DFT results

rev-vdW-DF2 predicts that the band of the rock of PH2 bonded to Si (one mode per cell) at the reacting site after the step PH3(g) → PH2* + H* (at two bonded surface atoms (bare Si and bare Si)) on otherwise H-terminated Si(110) (cell covering 1.3 square nanometres) (remark: the product may have lower forms) has a harmonic wavenumber of 665 cm-1.
rev-vdW-DF2 predicts that the band of the antisymmetric C-H stretch of CH3 bonded to N (the lower in wavenumber of 2 such; 5 modes per cell) at the reacting site before the step O-Hf(C5H5)(NMe2)2* → O-HfH(C5H5)(NMe2)* + MeN=CH2 (earlier: HfCp(NMe2)3 binds at O-H and loses NMe2 as HNMe2) on (101)-oriented alpha-cristobalite SiO2 with 4.9 Q3 Si-OH surface sites per nm² (cell covering 1.6 square nanometres) (remark: such values missed their lab check in r2SCAN+rVV10) has a harmonic wavenumber (intensity-weighted mean) of 2922 cm-1.